DFT results

one-shot HSE06 on r2SCAN+rVV10 orbitals and geometries predicts that a Pca2_1 ZrO2 (111) slab in vacuum (5 cation layers) (polar axis c, with 4 H2O taken up on each face and 1 × (H⁺ taken off on the positive face and H⁺ added on the negative face) per 46 Å² cell) (remark: not checked against measurements; some molecules are loosely bound and turn easily; sensitive to the arrangement of H; the k-mesh can miss a band edge) has a depth of the bulk conduction band minimum below the vacuum level of the positive polar face of 1.39 eV and a bulk-based EA of the negatively polarized surface of 0.56 eV.
one-shot HSE06 on r2SCAN+rVV10 orbitals and geometries predicts that a free-standing (-111) film of 5 cation layers cut from monoclinic (P21/c) Hf0.5Zr0.5O2 (Hf and Zr in alternate planes, with 2 × (O replaced by NH) on each face per 44 Å² cell) (remark: not checked against measurements; sensitive to the arrangement of H; the k-mesh can miss a band edge) has an electron affinity E_vac − EC (bulk EC, avg. of both faces) of 1.38 eV.
r2SCAN+rVV10 gives a vacuum-separated HfO2 (112) slab containing 8 cation planes and constructed from the tetragonal structure (space group P42/nmc) (indexed on a 3.6 × 3.6 × 5.2 Å cell, with 1 HF taken up on each face per 36 Å² cell) (remark: not checked against measurements; it may have no barrier to the lower form; sensitive to the arrangement of H; only metastable; the k-mesh can miss a band edge) an electron affinity E_vac − EC (bulk EC, avg. of both faces) of 3.56 eV.